CuPt-ordered Ga₀.₅Al₀.₅As (011̄5) in R3m, no. 160; r2SCAN meta-GGA (remark: may be polar); γ_surf: 1.1 J m⁻²
TeCl in C2/m; rev-vdW-DF2; heat of formation: -0.5 eV per atom